Calculated properties

## tetragonal U3Si
r2SCAN+SOC results
formation energy from the elements: -0.3 eV/atom
lab value: formation enthalpy = -22 kcal/mol (298 K)

## K2Li2SrP2 [R-3m]
DFT (PBEsol) results
formation energy from the elements: -0.6 eV/atom